Calculated properties

a-InGaZnO4 surface at a coverage of 6.9 OH/nm², band of the symmetric Zn-O stretch of O bonded to Al and two Zn (mixed with the Zn-O stretch of OH bonded to two Zn; In-O stretch of OH bonded to Al and In; one mode per cell) at the reacting site after the step O-AlCl2* + H2O → O-AlCl(OH)* + HCl (earlier: AlCl3 monomer binds at O-H and loses Cl as HCl), 1.2 nm² cell; r²SCAN+rVV10 (remark: one small patch, and a learned potential made the glass; the product may have lower forms); mean length of the bonds involved in the stretch: 1.933 Å
HfO2 (Pca21), Ti on Hf's site next to Zr on Hf's site, charge -2, spin 1, about C1 symmetry, nucleus: Hf with 7 O at 2.06 to 2.23 Å, 3.38 Å from the atom with the most spin; hybrid DFT (HSE06) (remark: the electron may be partly the host's own); site spin magnetisation (Voronoi-cell integration): 0.009 electrons; d-orbital spin population in the atom's PAW sphere: 0.008 electrons
*CHOH → *COH + *H on Ni2Al3(10-11) (Al-terminated); RPBE//rev-vdW-DF2 (remark: not checked against measurements); reaction energy at infinite separation of the adsorbed species: 0.08 eV
β-Ga2O3, N_O-Vac_Ga complex, on the Ga site with 4 O neighbours at a mean 1.84 Å and the O site with 3 Ga neighbours at a mean 1.87 Å, net spin 1 μB at charge +1 and 2 μB at charge 0, in a metastable form at charge +1; DD-r²SCAN (remark: it has rearranged away from the named sites; the same atoms are lower as another defect; one charge is never the lowest (negative U); one vibration describes it poorly; such values missed their lab check); mean number of phonons emitted (Huang–Rhys factor) on relaxing in charge state +1 from the charge 0 geometry: 27; effective phonon frequency ħΩ for charge state +1 in the +1/0 configuration coordinate diagram: 91 meV; effective phonon frequency ħΩ for charge state 0 in the +1/0 configuration coordinate diagram: 51 meV
amorphous multicomponent oxide with In, Ga and Zn cations in a mole ratio of 1:1:4, Ga atom (with a share of the trapped electrons; neighbours O at 1.89, 1.91 and 1.94 Å; nearest metal Zn at 2.56 Å; 1.51 Å from the defect) at an O vacancy with one H 2.1 Å away (charge -1; as H on metal; the missing O was bonded to 1 Ga and 2 Zn; the metals nearest to the vacant site are Ga at 1.5 Å, Zn at 1.6 Å, Zn at 1.9 Å, Ga at 3.3 Å and Zn at 3.4 Å); HSE06 ΔSCF on r²SCAN geometries (remark: not checked against measurements; a learned potential made the glass; it may ionize in a larger cell; metals trap two of the electrons, and in HSE06 such forms are almost never as stable as charge +1; without the cell's charged background, about 0.2 eV higher per unit of positive charge); Ga 2p chemical shift in binding energy, referenced to the average of all Ga sites in the defect-free film: -0.31 eV
amorphous multicomponent oxide with In, Ga and Zn cations in a mole ratio of 1:4:1, In atom (bonded to 5 O; 2.67 Å from the defect) at interstitial H (charge +1; as a hydroxyl; nearest metals Zn at 2.4 Å, Ga at 2.5 Å, Ga at 2.5 Å, In at 2.7 Å and In at 2.8 Å); LAK on r²SCAN geometries (remark: such values missed their lab check, which had only other elements; a learned potential made the glass); C_Q (e²qQ/h) of ¹¹⁵In: -88 MHz
the gas-phase dissociative ionization e⁻ + GeF(hmds) → Ge(hmds) + F⁺ + 2 e⁻, hmds: bis(trimethylsilyl)amido; PBE0-D3(BJ)//ωB97X-D3(BJ) (remark: not checked against measurements); thermochemical reaction threshold ΔE(0 K): 22.82 eV
the aqueous cleavage of the Si-O bond of SiF2-O in the ring SiF2O(SiH2O)3 (a cluster model of SiO2) by H3PO4, 3 further explicit waters, etchant at 1 mol/L, associative path; LC-ωPBE-D3(BJ)/SMD//B3LYP-D4 (remark: this method missed its lab check; the change with temperature is unreliable); log10 of the per-bond transition state theory rate in s⁻¹ at 80 °C in 1 M etchant: 2.4; log10 of the per-bond transition state theory rate in s⁻¹ at 160 °C in 1 M etchant: 2.3